binary-encounter-Bethe (BEB) theory on Hartree-Fock orbitals with an ωB97M-V threshold gives gaseous Al(vinyl) (name: vinylaluminium) (remark: not checked against measurements) a total electron-impact ionization cross section at 8 eV of 0.0288 Å², a total electron-impact ionization cross section at 10 eV of 0.792 Å², a total electron-impact ionization cross section at 12 eV of 1.70 Å², a total electron-impact ionization cross section at 15 eV of 3.10 Å², a total electron-impact ionization cross section at 20 eV of 5.07 Å² and a total electron-impact ionization cross section at 30 eV of 7.44 Å².
rev-vdW-DF2 gives SiHBr2 bound to the silicon-terminated (10-11) face of hexagonal-phase MoSi2 (remark: the surface itself rearranges; some starts fell apart, so it may be short-lived) a net Bader charge on the adsorbate of -0.45 e, a work function change on adsorption (one adsorbate per 1.07 nm²) of -0.11 eV and a highest harmonic wavenumber of the adsorbate of 1271 cm-1.
rev-vdW-DF2 predicts that the surface reaction cyclo[CCHCHCHCHCH]* → CHCHCHCHCCH* over the N/Ti-terminated (100) plane of TiN (remark: this method missed its lab check) has an activation barrier from the adsorbed reactant of 2.80 eV.
r2SCAN ΔSCF on HSE06 geometries gives an O atom (bonded to 1 Si at 1.61 Å, 1 In at 2.02 Å and 1 Zn at 2.30 Å; 2.6 Å from the defect's centre; 0.5 Å into the amorphous SiO2 from the interface) at an O vacancy with added F (charge +1; 2.1 Å into the amorphous SiO2 from the interface) in a stack of amorphous SiO2/amorphous InGaZnO4 heterostructure (remark: atoms' shifts narrowly missed their lab check; one small model of the interface; includes a wider rearrangement of the stack; atoms move off their sites; includes this model's interface dipole) a core-level O 1s binding-energy shift (relative to the mean line inside the amorphous InGaZnO4 without the defect) of 0.89 eV.
r2SCAN gives an O atom (bonded to 1 In, 1 Ga and 1 Zn; 3.03 Å from the defect) at an O vacancy holding two H (charge +2; as one H on metal and a hydroxyl; the missing O was bonded to 1 In, 1 Ga and 1 Zn; nearest metals Zn at 1.9 Å, Ga at 2.0 Å, In at 2.5 Å, Ga at 2.7 Å and Ga at 3.1 Å) in glassy InGaZnO4 (remark: not checked against measurements; a learned potential made the glass; without the cell's charged background, about 0.2 eV higher per unit of positive charge; with the core hole its sign may differ) an initial-state O 1s binding-energy shift (relative to its element's mean in the defect-free film) of -0.13 eV and an initial-state O 1s binding-energy shift (relative to the same atom without the defect) of 0.15 eV.
r2SCAN+rVV10 gives initially bare CoSi2(111), ending in a Si-Co-Si trilayer, after adsorbing 24.6 H per nm² (1.10 nm² cell) (remark: a rebuilt layer, which a real surface needn't reach) a work function of 4.66 eV and a change in work function from the unmodified surface of -0.68 eV.
detailed balance with unit sticking on r2SCAN+rVV10//rev-vdW-DF2 gives BF3/W(110) (remark: the same calculation in rev-vdW-DF2 missed its lab check on binding energies) a log10 of the desorption rate constant in s⁻¹ (200 °C) of 6.7, a log10 of the desorption rate constant in s⁻¹ (300 °C) of 8.3 and a log10 of the desorption rate constant in s⁻¹ (400 °C) of 9.4.
r2SCAN predicts that O-site F in amorphous In-Zn mixed oxide ([In]:[Zn] = 1:2) (at an O site originally bonded to Zn at 1.95 Å, Zn at 1.98 Å, In at 2.17 Å, In at 2.28 Å, Fermi level at the conduction band minimum, against ½F2 and ½O2) (remark: a learned potential made the glass; not checked against measurements; one site in one model; in a larger cell the conduction band may take its electrons) has a formation energy (charge -1) of 0.79 eV.
harmonic transition-state theory on r2SCAN+rVV10//rev-vdW-DF2 predicts that the reaction Ru(dmbd)(CO)3* → Ru(dmbd)(CO)2* + CO* on Al-terminated RuAl(100) (dmbd: 2,3-dimethylbutadiene) (remark: the same calculation in rev-vdW-DF2 missed its lab check on barriers) has a log10 of the forward rate constant in s⁻¹ (200 °C) of 5.1, a log10 of the forward rate constant in s⁻¹ (300 °C) of 6.4, a log10 of the forward rate constant in s⁻¹ (400 °C) of 7.3, a log10 of the backward rate constant in s⁻¹ (300 °C, per site at unit coverages) of -5.1 and a log10 of the reaction probability per collision from the gas (300 °C) of -2.6.
r2SCAN+rVV10 gives the reaction Ta-O + H2O → Ta-OH + H-O of one molecule with one Ta-O bond in Ta2O5 with an amorphous structure (at one 2.05 Å bond picked as typical, with the attacked Ta bonded to 6 O, and the leaving O to 3 Ta at angles of 108° and 124° to the bond) (remark: this method missed its lab check on reaction energies; a learned potential made the glass; other bonds change too; the search is unsure in glasses with a metal; the attacked bond doesn't fully break) a reaction energy (from the free gas and the empty glass, negative if favourable) of -0.15 eV.
HSE06 predicts that the H–N complex (H_{i}–N_{O}) in tetragonal rutile tin dioxide (charge +1, spin 1/2, about Cs symmetry, nucleus: Sn with 5 O at 2.02 to 2.24 Å and 1 N at 2.10 Å, 2.1 Å from the atom with the most spin, mean of 2 alike) (remark: a lower, rearranged state exists; the isotropic part lacks core polarization) has a principal ¹¹⁹Sn hyperfine value (smallest in size) of 397 MHz, a principal ¹¹⁹Sn hyperfine value (middle in size) of 397 MHz and a principal ¹¹⁹Sn hyperfine value (largest in size) of 427 MHz.
r2SCAN predicts that an O vacancy (charge +1; the missing O was bonded to 2 Ga and 1 Zn; nearest metals Ga at 1.1 Å, Ga at 2.1 Å, Zn at 2.4 Å, Zn at 3.1 Å and Zn at 3.6 Å) in amorphous multicomponent oxide with In, Ga and Zn cations in a mole ratio of 1:3:6 (remark: not checked against measurements; a learned potential made the glass; this form is never the stable one in HSE06) has a standard deviation of the whole ESR pattern from In, Ga and H hyperfine splittings of 46.2 mT, a standard deviation of the whole ESR pattern from In, Ga and H hyperfine splittings (without the nucleus that adds most) of 28.1 mT and a participation ratio of the spin (as a share of a cell of about 150 atoms) of 0.054.
LAK + Landauer transport predicts that the Σ3 (22-1)/(001)[1-10] asymmetric tilt grain boundary in fluorite NiSi2 (remark: the same calculation in r2SCAN missed its lab check on pure metals' clean boundaries) has a specific resistance of 3.49 fΩ m², a mean electron reflection probability (incident from the (22-1) grain) of 66.0 %, a mean electron reflection probability (incident from the (001) grain) of 62.5 % and a Landauer conductance per area of 0.1844 ×10¹⁵ S/m².
r2SCAN-D4//ωB97X-D3(BJ) gives the CF3⁻ + CF3CO fragmentation channel in DEA to gaseous (CF3)2CO (parent molecule: hexafluoroacetone) (remark: not checked against measurements) a thermochemical threshold energy at 0 K of 1.72 eV.
r2SCAN + T-matrix and Boltzmann transport predicts that As incorporated on the In sublattice (As_{In}) in InP (indium phosphide) (neutral, 1e20 defects/cm³) (remark: this method missed its lab check) has a lattice thermal conductivity at 200 K of 21.6 W/(m K), a lattice thermal conductivity at 400 K of 13.5 W/(m K) and a lattice thermal conductivity at 600 K of 9.81 W/(m K).
r2SCAN-D4//PBE0-D3(BJ) gives the gas-phase reaction SeHEt → SeH + Et a bond dissociation enthalpy at 298 K of 241.7 kJ/mol.
TASK on r2SCAN+rVV10 geometries gives a shorted TaN/HfO2/TaN ferroelectric capacitor (Pca21 film, all layers (001)-oriented) (8 cation planes thick, rock-salt TaN strained to fit the film, abrupt single-domain model, polarization counted from cubic fluorite) (remark: the same calculation in r2SCAN+rVV10 missed its lab check; the electrode is strained by up to 6.4%; an electrode reconstructed; includes any change in the interface's bonding) a change in the electron barrier on polarization switching (pointing away from the electrode minus toward it) of 0.83 eV.
r2SCAN+rVV10 predicts that Al-doped monoclinic Hf0.5Zr0.5O2 (P21/c) with Al on 12.5% of cation sites and charge-compensating vacancies on 3.12% of O sites (stress-free, one quasi-random Hf14Zr14Al4O62 cell) has a mean Bader charge of Al of 2.60 e, a mean Bader charge of Hf of 2.71 e, a mean Bader charge of Zr of 2.67 e and a mean Bader charge of O of -1.38 e.
HSE06 ΔSCF gives an O atom (bonded to 3 Al at 1.75 to 1.83 Å; 2.4 Å from the defect's centre; 1.3 Å into the amorphous Al2O3 from the interface at the N face (000-1) of Al0.25Ga0.75N) at an O vacancy (charge 0; 2.9 Å into the amorphous Al2O3 from the interface at the N face (000-1) of Al0.25Ga0.75N) in a stack of Al2O3-on-Al0.25Ga0.75N heterostructure with (0001) substrate orientation (remark: atoms' shifts narrowly missed their lab check; one small model of the interface; the glass has partly ordered) a core-level O 1s binding-energy shift (relative to the mean line inside the amorphous Al2O3 without the defect) of 0.62 eV.
B3LYP-D4/C-PCM predicts that the first transition state in the aqueous cleavage of the Si-Ge bond of SiH2(OH)-Ge(SiH3)3 (a cluster model of SiGe) by F⁻ (3 further explicit waters, etchant at 1 mol/L, associative path; at this point: Si-F forms) has a Si-Ge distance (bond to the leaving group) of 2.394 Å, a magnitude of the imaginary frequency of 112 cm-1, a Si-F distance (forming bond) of 2.206 Å and an angle between the forming bond and the bond to the leaving group of 82 degrees.
PBEsol on HSE06 geometries gives the vacancy–Si complex (Vac_{O}–Si_{Hf}) in baddeleyite-type hafnia (charge -1, spin 1/2, on the O site with 3 Hf at a mean 2.08 Å, about C1 symmetry, nucleus: O with 1 Si at 1.74 Å and 2 Hf at 2.09 to 2.13 Å, 1.74 Å from the atom with the most spin) an isotropic ¹⁷O hyperfine coupling a of -6.64 MHz, an axial ¹⁷O hyperfine coupling b (A∥ = a + 2b) of -2.47 MHz and a net spin on the atom (in its Voronoi cell) of 0.030 electrons.
RPBE + transition-state theory with r2SCAN vibrations predicts that the Rh monovacancy on the Si termination of MnP-type RhSi(001) (ideal cut, lowest-energy termination) (remark: the same calculation in r2SCAN missed its lab check on pure metals' adatoms; a lower path may exist; may depend on the cell's size; this ideal face wouldn't be stable in equilibrium) has a log10 of the defect's own diffusion coefficient in cm²/s at 300 °C (along [010]) of -10.2.
LDA predicts that Pca2₁ Hf0.5Zr0.5O2 with an uncompensated oxygen-vacancy concentration of 3.12% of the O sublattice ((111) film at -2% biaxial strain, one quasi-random Hf16Zr16O62 cell, single domain, axis 1 the long one and 3 along the polarization as counted from fluorite) (remark: not checked against measurements) has a piezoelectric constant e33 of -2.59 C/m², a piezoelectric constant e31 of -0.98 C/m², a piezoelectric constant e32 of -1.63 C/m², a piezoelectric constant e15 of -0.13 C/m² and a piezoelectric constant e24 of 0.75 C/m².
PBEsol at r2SCAN's lattice gives the H–Al complex (H_{i}–Al_{C}) in C (carbon) (space group No. 227) (charge 0, Cs symmetry) a bond length H-C (at the defect) of 1.143 Å.